Ni3AuIn8 in Pm-3m, No. 221; PET-OMAD-S (machine-learned potential); bulk modulus: 87 GPa
YMn2SiP in I4mm, No. 107; MACE-MPA-0 (machine-learned potential); bulk modulus: 123 GPa
ZnInAlTe4 in I-4; HISS+SOC; bulk modulus: 32 GPa
Ba2Ni3Ga in Pmm2, No. 25; PET-OMat-S (machine-learned potential); bulk modulus: 48 GPa
hafnium dioxide (HfO2) in C2/m, No. 12; PBEsol (remark: doubtful: two programs disagree under PBEsol); bulk modulus: 185 GPa [expt.: HfO2 (PbCl2 type, Pnma): bulk modulus = 340 GPa]
AgZnIn2 in Amm2, No. 38; PBEsol; bulk modulus: 63 GPa
LuBi3O4Br4 in I4mm, No. 107; rVV10; bulk modulus: 42 GPa
strontium hexafluorozirconate (SrZrF6) in Fm-3m, No. 225; PET-MAD-S 1.6 (machine-learned potential); bulk modulus: 52 GPa